Simulation summary

DFT (PBEsol) predicts that a single ruthenium adatom on the (111) surface of rhodium with quarter-monolayer iodine coverage (remark: the adatom is metastable, as it's lower once it enters or rearranges the surface; functionals disagree on its spin; the added element's arrangement is assumed) has a d_min(adatom–Rh) at the lowest-energy adsorption site of 2.38 Å, a Δz from the clean surface's topmost atom, at the most stable binding site of -0.23 Å, an atoms-in-molecules (AIM) charge at the lowest-energy site of 0.15 e and a Hirshfeld spin moment (absolute value) of the adsorbed atom at its global-minimum adsorption site of 0.00 μ_B.